Ca2AuZn3 in R-3m
functional: rVV10
electronic density of states near the Fermi level (within about 0.2 eV): 0.550 states/eV per atom

Nb3Ti in P4/nmm
functional: WC
electronic density of states near the Fermi level (within about 0.2 eV): 1.706 states/eV per atom

B2CoLa2NiRh4 in I4/mmm
functional: PBEsol
electronic density of states near the Fermi level (within about 0.2 eV): 0.386 states/eV per atom
spin polarization near the Fermi level: -38.63 %
G_H: 66.64 GPa
E_Hill: 177.5 GPa
C11: 264.4 GPa
C12: 163.3 GPa

Al3Co2 in P-3m1
functional: LDA
electronic density of states near the Fermi level (within about 0.2 eV): 0.783 states/eV per atom

Ba2RuSe6Sr in R-3
functional: r2SCAN
electronic density of states near the Fermi level (within about 0.2 eV): 0.693 states/eV per atom
spin polarization near the Fermi level: -42.91 %
largest on-site spin moment: 1.701 μ_B

Pd2Si2TaTi in Amm2
functional: r2SCAN
electronic density of states near the Fermi level (within about 0.2 eV): 0.682 states/eV per atom

Se6Ti2V in R-3, on the lattice of SnTi2Se6
functional: LDA
electronic density of states near the Fermi level (within about 0.2 eV): 0.636 states/eV per atom
spin polarization near the Fermi level: 76.20 %
largest on-site spin moment: 1.177 μ_B

Pt4Au in I4/m
functional: r2SCAN
electronic density of states near the Fermi level (within about 0.2 eV): 1.317 states/eV per atom

CaLaN4 in C2, on the lattice of SrLaN4
functional: r2SCAN+SOC
electronic density of states near the Fermi level (within about 0.2 eV): 0.505 states/eV per atom

Ag5Ca in F-43m
functional: MN15-L
electronic density of states near the Fermi level (within about 0.2 eV): 0.403 states/eV per atom

Ag2BaO4Sn in I222
functional: OFR2
electronic density of states near the Fermi level (within about 0.2 eV): 0.049 states/eV per atom

HfS2Se2Sn in Cm
functional: rVV10
electronic density of states near the Fermi level (within about 0.2 eV): 0.249 states/eV per atom
G_H: 15.86 GPa
E_Hill: 41.09 GPa
VRH Poisson's ratio: 0.296

PdSi2Ti2 in P4/mbm
functional: WC
electronic density of states near the Fermi level (within about 0.2 eV): 0.530 states/eV per atom

AsBi2N in P4/mmm
functional: HSE06
electronic density of states near the Fermi level (within about 0.2 eV): 0.161 states/eV per atom

AgAuCaY in F-43m
functional: rev-vdW-DF2
electronic density of states near the Fermi level (within about 0.2 eV): 0.686 states/eV per atom
average electron speed at the Fermi level: 5.702 10⁵ m/s

BaSe3Y2 in P-3m1, on the lattice of BaLa2Se3
functional: HSE06
electronic density of states near the Fermi level (within about 0.2 eV): 0.386 states/eV per atom

As2BiSb in R3m, +0.5% uniaxial strain along [1-100]
functional: r2SCAN+D3(BJ)
electronic density of states near the Fermi level (within about 0.2 eV): 0.150 states/eV per atom
energy difference ΔE with respect to the unstrained lattice: 0.151 meV per atom
applied uniaxial stress (σ > 0 for tension): 0.359 GPa
average electron speed at the Fermi level: 5.503 10⁵ m/s

Co3Mn2Tl in Cmmm
functional: PBEsol
electronic density of states near the Fermi level (within about 0.2 eV): 0.809 states/eV per atom
spin polarization near the Fermi level: 30.16 %
G_H: 78.45 GPa
E_Hill: 206.0 GPa
largest on-site spin moment: 2.828 μ_B
VRH Poisson's ratio: 0.313

CuRh in I41/amd
functional: MS1
electronic density of states near the Fermi level (within about 0.2 eV): 1.043 states/eV per atom
average electron speed at the Fermi level: 2.533 10⁵ m/s

CuGaRhTi in F-43m
functional: PBEsol
electronic density of states near the Fermi level (within about 0.2 eV): 0.806 states/eV per atom
average electron speed at the Fermi level: 2.805 10⁵ m/s

AlGePt in F-43m, on the lattice of PtAlSn
functional: HSE06
electronic density of states near the Fermi level (within about 0.2 eV): 0.309 states/eV per atom
average electron speed at the Fermi level: 10.11 10⁵ m/s

CuHfPd3Zn in R3m, on the lattice of HfMn3CuZn
functional: HSE03+SOC
electronic density of states near the Fermi level (within about 0.2 eV): 0.409 states/eV per atom

Sr2Fe2OSe2F2 in I4/mmm, at 4 GPa
functional: PBEsol
remark: doubtful: two programs disagree under PBEsol
electronic density of states near the Fermi level (within about 0.2 eV): 0.558 states/eV per atom
spin polarization near the Fermi level: -19.09 %

CrFeCoSn in F-43m
functional: HSE06
electronic density of states near the Fermi level (within about 0.2 eV): 0.184 states/eV per atom
spin polarization near the Fermi level: 56.36 %
largest on-site spin moment: 3.897 μ_B